Yb2Ge(1 0 0) surface (Pnma) (outermost layer Yb, subsurface Yb and, on the other side, outermost layer Yb, subsurface 2 Ge) was studied in r2SCAN, where its mean surface energy equals 0.97 J/m² and its mean tensile surface stress averaged over directions equals 1.3 N/m.
delta-Ni3Sb(0 1 0) surface (outermost layer 2 Ni, subsurface NiSb and, on the other side, outermost layer NiSb, subsurface 2 Ni) was studied in r2SCAN, where its mean surface energy equals 1.65 J/m² and its mean tensile surface stress averaged over directions equals 1.7 N/m.
The (111) surface of Cd2Sn2SbAs3 (C2) (ending in SbAs3 over Sn and, on the other side, ending in Cd2Sn over Sn) was studied in r2SCAN+rVV10, where its mean surface energy equals 0.61 J/m² and its mean tensile surface stress averaged over directions equals 0.2 N/m.
ordered In0.125Ga0.875N(0 0 1) surface (Cm) (outermost layer InGaN2, subsurface Ga2N2 and, on the other side, outermost layer Ga2N, subsurface N) was studied in r2SCAN, where its mean surface energy equals 1.72 J/m², its filled surface states above valence top equals 0.16 eV, its empty surface states below conduction bottom equals 0.27 eV and its mean tensile surface stress averaged over directions equals -0.8 N/m.